First-principles data

| Compound | Space group | Functional | Ni-projected ⟨ωph⟩ [cm-1] | O-projected ⟨ωph⟩ [cm-1] |
|---|---|---|---|---|
| Ni5O6 | C2/m | r²SCAN+U | 255 | 439 |